Calculated properties

Task: estimate the r2SCAN+rVV10 result for a C atom (bonded to 2 C and O) of intact adsorbed hexafluoroacetylacetone (enol) on bare Si0.5Ge0.5(100) slab with surface dimers buckled in a p(2 × 2) pattern (0.82 nm⁻² coverage) (remark: one random arrangement of the alloy).
Answer: shortest bond length C-C 1.34 Å, longest bond length C-C 1.51 Å, bond length C-O 1.35 Å and height above the adsorbate-free surface's top heavy atom 2.1 Å

Q: What does r2SCAN+rVV10 give for a C atom (bonded to 3 C) of intact adsorbed Pt(MeCp)Me3 on bare Mo(110) surface (0.89 nm⁻² coverage) (remark: partly dissociated, with a bond stretched by over 18%)?
A: The shortest bond length C-C is 1.40 Å, the longest bond length C-C is 1.49 Å and the height above the adsorbate-free surface's top heavy atom is 3.4 Å.

Q: What does r2SCAN+rVV10 give for a C atom (in C12H13Ru; bonded to 2 C and Ru, and to Ru of the surface) of reacted (benzene)(1,3-cyclohexadiene)ruthenium (split into C12H13Ru (on Al and Ru) and H (on Ru)) on pristine RuAl (110) facet (1.00 nm⁻² coverage) (remark: other products may be lower)?
A: The shortest bond length C-C is 1.43 Å, the longest bond length C-C is 1.45 Å, the bond length C-Ru is 2.27 Å, the bond length C-Ru (to the surface) is 2.08 Å and the height above the adsorbate-free surface's top heavy atom is 1.9 Å.

Task: estimate the r2SCAN+rVV10 result for a C atom (bonded to 3 C; the lower in binding energy of 2 such) of gaseous 2,4-dimethyl-1,3-pentadiene (Hdmpd) (isolated molecular species).
Answer: shortest bond length C-C 1.34 Å and longest bond length C-C 1.50 Å

Task: estimate the r2SCAN+rVV10 result for a C atom (in C6H10; bonded to 2 C, and to Si of the surface) of reacted 3-hexyne (turned into C7H13 (with CH3 from the slab, on Si)) on non-crystalline SiO2 carrying 4.1 Si-CH3 terminations per nm² of surface (0.69 nm⁻² coverage) (remark: one small patch, and a learned potential made the glass; other products may be lower).
Answer: shortest bond length C-C 1.35 Å, longest bond length C-C 1.53 Å, bond length C-Si (to the surface) 1.84 Å and height above the adsorbate-free surface's top heavy atom -0.4 Å

Task: estimate the r2SCAN+rVV10 result for a surface C atom (bonded to 4 C; 0.7 Å below the surface's top heavy atom; one of 16 alike) of bare diamond(100), with symmetric dimers (2×1).
Answer: shortest bond length C-C 1.51 Å and longest bond length C-C 1.57 Å

Task: estimate the r2SCAN+rVV10 result for a C atom (in C8H13Pt; bonded to 3 C and Pt) of the adsorbed product of the step Pt(MeCp)Me3 → Pt(MeCp)Me2* + Me* on Ru(0001) surface with a 1/4 ML p(2×2) oxygen adlayer in hcp hollow sites (0.99 nm⁻² coverage) (remark: the product may have lower forms).
Answer: shortest bond length C-C 1.42 Å, longest bond length C-C 1.49 Å, bond length C-Pt 2.43 Å and height above the adsorbate-free surface's top heavy atom 3.3 Å

Q: What does r2SCAN+rVV10 give for a C atom (bonded to 3 C and S) of gaseous tert-butanethiol (tBuSH) (isolated molecular species)?
A: The shortest bond length C-C is 1.52 Å, the longest bond length C-C is 1.53 Å and the bond length C-S is 1.85 Å.

Q: What does r2SCAN+rVV10 give for a C atom (in C6H10; bonded to 2 C, and to Cl of the surface) of reacted 3-hexyne (turned into C6H10Cl (with Cl from the slab, on Si)) on Cl-terminated Si(100)-(2×1) (one Cl per dimer atom) (0.85 nm⁻² coverage) (remark: other products may be lower)?
A: The shortest bond length C-C is 1.34 Å, the longest bond length C-C is 1.49 Å, the bond length C-Cl (to the surface) is 1.76 Å and the height above the adsorbate-free surface's top heavy atom is 0.5 Å.

Q: What does r2SCAN+rVV10 give for a C atom (in a molecule with no bond to the surface; bonded to 3 C and Ru; one of 2 alike) of intact adsorbed Ru(EtCp)2 on amorphous InGaZnO4 bearing 6.9 OH groups per square nanometer (0.86 nm⁻² coverage) (remark: one small patch, and a learned potential made the glass; the surface is metastable, as it has a lower form)?
A: The shortest bond length C-C is 1.43 Å, the longest bond length C-C is 1.49 Å, the bond length C-Ru is 2.19 Å and the height above the adsorbate-free surface's top heavy atom is 2.8 Å.

Q: What does r2SCAN+rVV10 give for a C atom (in C14H17Ru; bonded to 3 C and Ru) of reacted Ru(EtCp)2 (split into C14H17Ru (on Ir) and H (on Ir)) on bare Ir(111) surface (0.98 nm⁻² coverage) (remark: other products may be lower)?
A: The shortest bond length C-C is 1.42 Å, the longest bond length C-C is 1.50 Å, the bond length C-Ru is 2.25 Å and the height above the adsorbate-free surface's top heavy atom is 3.9 Å.

Task: estimate the r2SCAN+rVV10 result for a C atom (bonded to 3 C and Ru; one of 2 alike) of intact adsorbed Ru(EtCp)2 on bare monoclinic HfO2(-111) (coverage 0.76 per nm²).
Answer: shortest bond length C-C 1.43 Å, longest bond length C-C 1.50 Å, bond length C-Ru 2.17 Å and height above the adsorbate-free surface's top heavy atom 4.3 Å